DFT results

V₇WCN₅ (Amm2), +5.4% shear deformation between [100] and [010] by DFT (PBE) => DOS within ~0.4 eV of EF 0.575 states/eV per atom, energy relative to the unstrained structure 18.17 meV/atom, shear stress τ 10.72 GPa
HfVNb₂N₄ (P2/m) by WC => DOS within ~0.2 eV of EF 0.535 states/eV per atom
Sn₅SSe₂Te₂ (Cm) by DFT (PBEsol) => ΔEf -0.4 eV/atom
NbZrGe2O8 (P-4m2), at 3 GPa by DFT (PBEsol) (remark: doubtful) => DOS within ~0.4 eV of EF 0.175 states/eV per atom
B2CSe (P3m1) by LAK => me* 0.97 m_0
Zn₂GeHfO₆ (R3), ε_biax = -0.8% in the (0001) plane by PET-OMat-S+D3(BJ) (machine-learned potential) => energy relative to the unstrained structure 1.693 meV/atom, average in-plane stress (σxx + σyy)/2 (tensile > 0) -3.097 GPa
NiSi (P4/mmm) by SCAN (remark: doubtful: it includes the strain energy of another functional's geometry) => ΔEf -0.3 eV/atom; vs measured: NiSi (Pnma): formation enthalpy -85.3 kJ/mol, or -0.442 eV/atom (298 K)
Sn₅C (P3m1) by DFT (PBEsol) => DOS within ~0.2 eV of EF 0.312 states/eV per atom, direction-averaged Drude plasma frequency 2.679 eV, intraband plasma frequency ωp (E ∥ ab) 2.941 eV, bare c-axis plasma frequency ωp,c 2.057 eV, ρ0λ averaged over transport directions 39.35 10⁻¹⁶ Ω m², basal-plane ρλ 33.33 10⁻¹⁶ Ω m²
NbNiAl2 (I-4m2), -1.5% biaxial strain in the (001) plane by DFT (PBEsol) => volume 14 Å3/atom
GaSe (P6₃/mmc) by PBE+D3(BJ) => mass per unit volume 5.004 g/cm^3, mean nearest-neighbour distance 2.658 Å, a-axis lattice constant 4.604 Å, c 5.376 Å, shortest Ga nearest-neighbor distance 2.658 Å; vs measured: GaSe (hexagonal): density 5.03 g/cm³ (300 K)
AlSiGeTaO₈ (I4̄m2), ε_biax = +1% in the (001) plane, all other strains zero by HSE06@PBE => calculated energy gap 5.7 eV
PbSi₄C₄Sn (P3m1), ε_biax = +1.6% in the (0001) plane by rSCAN => DOS within ~0.2 eV of EF 0.163 states/eV per atom